{"formula": "AuLiS", "sg": "Fddd, no. 70", "case": "neutral sulfur-site vacancy (V_S), 24-atom supercell, referenced to the pure elements", "xc": "PBE", "formation energy [eV]": 2.03}
{"formula": "AlB2-type NbB2", "sg": "P6/mmm", "case": "neutral N interstitial, 24-atom cell, Nb-rich", "xc": "SCAN", "remark": "doubtful: it includes the strain energy of another functional's geometry", "formation energy [eV]": 4.52}
{"formula": "ordered Sn0.1Si0.4Ge0.5", "sg": "I-4m2, no. 119", "case": "neutral tin-on-silicon antisite (Sn_Si) (site 1 of 2), 30-atom supercell, referenced to the pure elements", "xc": "PBEsol", "formation energy [eV]": 0.18}
{"formula": "ordered Ba0.25Sr0.75F2", "sg": "Pm-3m, no. 221", "case": "neutral fluorine-site vacancy (V_F), 24-atom supercell, referenced to the pure elements", "xc": "SevenNet-l3i5 (machine-learned potential)", "formation energy [eV]": 6.19}